F bound to the W vacancy in ditungsten carbide (W2C) [P-31m, trigonal] was studied in r²SCAN+rVV10 on rescaled r²SCAN geometries (remark: not checked against measurements), where its log10 of the vacancy concentration per host atom required to trap 50% of the F at 100 °C equals -26.8, its log10 of the vacancy concentration per host atom required to trap 50% of the F at 400 °C equals -14.9 and its log10 of the vacancy concentration per host atom required to trap 50% of the F at 800 °C equals -9.4.

Within hybrid DFT (HSE06), a N dopant on an O site (NO) in cubic indium(III) oxide (total magnetic moment 1 μB for q = 0 and 0 μB for q = -1) (remark: the host also self-traps holes; such values missed their lab check) is found to have a free-to-bound emission linewidth at 0 K (hole capture in charge state -1) of 0.43 eV.

the P impurity in a Σ7 [-111](321) symmetric tilt boundary of FCC Cu (on Cu sites, solute coverage 1.05 atoms/nm²) was studied in r²SCAN + Landauer transport (remark: this method missed its lab check on pure metals' clean boundaries; may not be converged), where its change in specific resistance relative to the clean grain boundary equals 0.082 fΩ m², its RA product equals 0.238 fΩ m², its 1 − T̄ (T̄ = mean electron transmission probability) equals 21.4 % and its Landauer conductance per unit cross-sectional area equals 0.8993 ×10¹⁵ S/m².

Within hybrid DFT (HSE06), a W dopant on a Sb site (WSb) in stibnite antimony sulfide [Pnma, orthorhombic] (4c Wyckoff site, 5 S neighbors, mean distance 2.70 Å) (remark: a charge may not be stable; unreliable, as a larger cell changes the relaxation energy greatly) is found to have a relaxation energy for electron capture in charge state +2 of 0.29 eV and a mean phonon energy E_ph for capture of an electron by the +2 charge state of 32 meV.

The reaction O-GaCl2* + H → O-GaCl* + HCl (ligand's removal by a hydrogen atom; following O-H* + GaCl3 → O-GaCl2* + HCl; the grafted Ga is bonded to one O and one OH of the surface) on hydroxylated α-cristobalite SiO2(101) with 4.9 single silanols per nm² (A = 1.63 nm² per surface cell) was studied in RPBE//r²SCAN+rVV10 (remark: not checked against measurements), where its reactant adsorption energy (negative if bound) equals 0.06 eV, its energy of the separated products relative to the separated reactants equals -0.48 eV, its product-complex energy relative to the separated reactants (products adsorbed, not yet desorbed) equals -0.52 eV and its product desorption energy equals 0.04 eV.

Within PBE0-D3(BJ)/SMD//B3LYP-D4, the aqueous cleavage of the B-O bond of [B(OH)F2-OSiH3]⁻ (a cluster model of borosilicate glass) by HF with H3O⁺ (3 additional explicit solvent waters, etchant standard state 1 mol/L, etchant pieces together from the start, dissociative) (remark: this method missed its lab check) is found to have a free energy of the pre-reaction complex with respect to the isolated reactants at 25 °C of -14.2 kJ mol⁻¹ and a relative Gibbs energy of the post-reaction complex (25 °C, separated reactants as zero) of -28.0 kJ mol⁻¹.

Within r²SCAN+rVV10//rev-vdW-DF2, HCHO adsorbed on Rh(111) precovered with 1.3 hfac per nm² (1.57 nm² cell, hfac: hexafluoroacetylacetonate) (remark: the same calculation in rev-vdW-DF2 missed its lab check on clean surfaces; the slab's lower magnetic state isn't used; the clean surface's cell may differ in width) is found to have a ΔΔE_ads vs. clean surface (positive = weaker binding) of -0.06 eV.

acetic acid adsorbed on AlN(10-10), with one NH2 on each top Al and one H on each top N (coverage 1.08 per nm², reacted: split into C2H3O2 (unbound) and H (on N), 1 O-H bond opened) was studied in RPBE-D3//r²SCAN+rVV10 (remark: not checked against measurements; other products may be lower), where its reaction energy for chemisorption from the gas, with reaction at the surface (negative = exothermic) equals -1.17 eV.

Within PW6B95-D3(BJ)//ωB97X-D3(BJ), the gas-phase protolysis of the titanium complex Ti(CH3CH(CH3)O)4 by HCl to give Ti(CH3CH(CH3)O)3Cl + CH3CH(CH3)OH (remark: the same calculation in ωB97M-V missed its lab check on activation energies; the saddle lies below the separated products) is found to have a ΔH‡ (298 K, singlet path, vs. separated reactants) of -28.0 kJ mol⁻¹.

Within ωB97M-V/C-PCM//B3LYP-D4, the cleavage by HF in water of the Si-O bond linking Si(CH2Cl)(CH3)2 and OSiH3 in a cluster model of a silylated oxide or low-k film (microsolvated by 3 extra waters, 1 mol/L etchant, associative route) (remark: this method missed its lab check) is found to have a free energy of the pre-reaction complex with respect to the isolated reactants at 25 °C of 35.5 kJ mol⁻¹, a free energy ΔG of the reaction intermediate referenced to infinitely separated reactants (adduct, 25 °C) of 116.7 kJ mol⁻¹ and a relative Gibbs energy of the post-reaction complex (25 °C, separated reactants as zero) of 26.6 kJ mol⁻¹.

Within HISS, an O vacancy near the interface of HfO2/SiO2 on Si(001) (4.6 Å inside the amorphous HfO2 layer from interface 3 (second SiO2/HfO2 boundary), 3 Hf neighbours bonded) (remark: one site in one model; a metastable level in HSE06; the same calculation in HSE06 missed its lab check) is found to have a trap energy E_T − E_V for the +1/0 transition, referenced to the Si valence band of 0.46 eV.

Within optB88-vdW//rev-vdW-DF2, the reaction MoHCp(CO)3* + H* → MoCp(CO)3* + H2* on Mo(110) precovered with 11.4 H per nm² (1.75 nm² cell) (remark: the same calculation in rev-vdW-DF2 missed its lab check on clean surfaces' barriers; it may split as it lands; the barrier may be far too high, as the path may not begin at the reactant's lowest pose; only an estimate, as no saddle converged) is found to have an E_a relative to separately adsorbed reactants of 0.87 eV.

The Mg-In pair (MgHf–InHf) in monoclinic hafnia [P2_1/c, monoclinic] (lowest-energy configuration for each charge state) was studied in DD-r²SCAN (remark: not checked against measurements), where its V_rel (q = -1, E_F = VBM) equals 3.8 Å³, its V_rel (q = -1, E_F = CBM) equals 2.6 Å³, its ∂E^f/∂ε_biax, (001) plane, tensile ε > 0, q = -1, E_F = VBM equals -46 meV/% and its dE_f/dε (uniaxial stress ∥ [100], tensile ε > 0, q = -1, E_F = E_VBM) equals -96 meV/%.

Within RPBE//rev-vdW-DF2, CH2C(CH2)NC* on SiCl-precovered Ni-terminated δ-Ni2Si(100) (cell axes ordered b < a < c, 8.6 SiCl per nm²) (in-plane cell area 1.05 nm²) (remark: the same calculation in rev-vdW-DF2 missed its lab check on clean surfaces; the layer has a lower arrangement that the search missed) is found to have a formation energy E_f with respect to gaseous CH4, NH3 and H2 of 9.09 eV.

The Si-Hf pair (SiZr–HfZr) in baddeleyite (zirconium dioxide) (charge -1, C1 symmetry, local vibrational mode: the highest of 2, mainly a stretch of O-Si) was studied in DFT (r2SCAN) (remark: its lab check passed, but had no case like this), where its isotopic shift Δν in the harmonic approximation (³⁰Si relative to ²⁸Si at the Si atom of the defect) equals -4.7 cm-1 and its harmonic wavenumber shift Δν for ¹⁸O-for-¹⁶O substitution at one oxygen atom 1.66 Å from the defect's silicon equals -32.3 cm-1.

A Ga atom (bonded to 5 O; 3.47 Å from the defect) at an O vacancy (charge +2; the missing O was bonded to 4 Zn; nearest metals Zn at 2.4 Å, Zn at 2.5 Å, Zn at 2.7 Å, Zn at 2.8 Å and Zn at 3.2 Å) in amorphous Ga-Zn oxide (Ga:Zn = 1:2) was studied in DFT (r2SCAN) (remark: not checked against measurements; a learned potential made the glass; without the cell's charged background, about 0.2 eV higher per unit of positive charge; with the core hole its sign may differ), where its Ga 1s BE shift (initial state only) vs. mean Ga BE of the defect-free film equals 0.33 eV and its initial-state contribution to the Ga 1s binding energy shift, referenced to the same atom with no defect present equals 0.15 eV.

a lone hafnium adatom on monolayer MoSe2 was studied in rev-vdW-DF2 (remark: the same calculation in r2SCAN+rVV10 missed its lab check on barriers; the adatom is metastable, as it's lower once it enters or rearranges the surface; assumes that the spin changes freely along the path; functionals disagree on its spin), where its lowest hopping diffusion barrier equals 0.525 eV.

Within RPBE//rev-vdW-DF2, the loss of one Cl atom from adsorbed SiCl3 to the Si/Ti-terminated Ti5Si3(0001) surface, leaving SiCl2* and Cl* (remark: the program warned about an electronic state; the barrier may be too low, as DFT didn't follow the whole path) is found to have an E_a from the adsorbed reactant of 0.67 eV.

Within DFT-PBEsol, a 3-atom Sb cluster on the bare RuO2(110) surface (no reaction with the surface) (remark: the same calculation in r2SCAN+rVV10 missed its lab check; the slab's magnetism may be an artefact) is found to have a flat-lying to heaped or upright conversion energy of 1.30 eV.

A Cu dopant on a Si site (CuSi) in sinoite (disilicon dinitride oxide) (total magnetic moment 1 μB for q = -2 and 0 μB for q = -3) was studied in DD-r²SCAN + one-dimensional multiphonon theory with HSE06 coupling (remark: the repulsion is overstated; depends on where the coupling is taken; such values missed their lab check badly, and real capture can be far faster), where its direct multiphonon electron capture cross-section at 300 K, charge state -2 equals 1.3e-21 cm².

Within r²SCAN+rVV10 on rev-vdW-DF2 geometries, an ordered monolayer of the silanetriol C12H25F3O3Si (O-H* + R-Si(OH)3 → O-Si(OH)2R* + H2O, R = 12,12,12-trifluorododecyl) on OH-saturated 4H-SiC(0001), each outermost Si carrying one OH (coverage 4.88 molecules nm⁻², 2 per surface cell) (remark: not checked against measurements; on the hexagonally stacked one of this polytype's two terraces; the silanes aren't cross-linked) is found to have a SAM formation energy per molecule vs the unfunctionalized surface and gas-phase precursor (negative if exothermic) of -0.71 eV.

Within r²SCAN+rVV10, one N2 molecule in glassy ZrSiO4 (at one cell's bottleneck, in a ring of 1 Zr, 6 Si and 7 O atoms, centred 1.69 Å from the nearest atom of the undisturbed glass, closest contact N to O 2.46 Å) (remark: not checked against measurements; a learned potential made the glass) is found to have an overall permeation barrier along the optimal minimum-energy path (MEP) through the glass, referenced to the isolated gas species of 1.93 eV, a diffusion activation energy E_D (maximum along the most favourable pathway through the glass, measured from the most stable site) of 2.18 eV and a zero-point energy correction to the permeation barrier of 0.07 eV.

An O atom (bonded to 1 In and 2 Ga at 1.81 to 2.28 Å) in amorphous In-Ga oxide (In:Ga = 1:5) (defect-free, quenched sample 3) was studied in DFT (r2SCAN) (remark: such values missed their lab check; a learned potential made the glass; the sign means little, as η is near 1), where its ¹⁷O QCC (C_Q) equals 5.38 MHz and its asymmetry η_Q of the quadrupole coupling tensor equals 0.93.

La migration by the vacancy mechanism in NbN [P-6m2] (on Nb's site, paired with a vacancy of Nb) was studied in RPBE on r²SCAN geometries (remark: the same calculation in r2SCAN missed its lab check), where its Q at fixed vacancy concentration equals 1.82 eV.